Simulation summary

Formula	Space group	System	Functional	Remark	Vacuum work function [eV]	experimental value
(0 1 0)-oriented InGaSb2 surface	No. 8	8.6 Å film	r2SCAN+D3(BJ)-ATM	-	4.4	-
CoNiSi4	R-3m	(11-20) surface, 7.5 Å film	LDA	-	5.2	-
Ag2PdO2	Immm	(010) surface, 6.8 Å film	r2SCAN	-	4.9	-
CoNi2Si6	P-3m1	(10-10) surface, 9.8 Å film	PBE	-	4.8	-
(1 0 0)-oriented HfPtGe2 surface	No. 31	5.8 Å film	r2SCAN	-	4.4	-
KHg2	-	(110) film, about 9 Å thick	PBEsol	-	2.9	-
(1 0 0)-oriented LaMnAs surface	No. 129	6.0 Å film	PBEsol	-	2.7	-
(10-10)-oriented C14 ScMn2 surface	No. 194	4.2 Å film	PBEsol	doubtful	3.3	-
NiAl2	-	(001)-oriented film, about 12 Å thick ({001} on the underlying tetragonal axes), with Ge for the outermost Al	PBE	-	4.8	-
(1 0 1)-oriented PdPb2 surface	No. 140	6.7 Å film	r2SCAN	-	4.0	-
(1 1 0)-oriented AlCu surface	No. 123	11.8 Å film	PBEsol	-	4.6	-
Cu2Al3	-	(0001)-oriented film, about 10 Å thick	PBE	-	4.3	-
PtPdSi	I-4m2	(100) surface, 8.0 Å film	PBEsol	-	5.1	-
MnFeGe4	-	(100)-oriented film, about 9 Å thick, with Sn for the outermost Ge	PBE	-	4.2	-
HfSnTeSSe2	-	sheet	WC	doubtful	5.7	-
fluorite-type CoSi2	Fm-3m	(111) surface, 12.3 Å film	PBEsol	-	5.1	CoSi2 (Fm-3m): work function = 4.55 eV (polycrystal)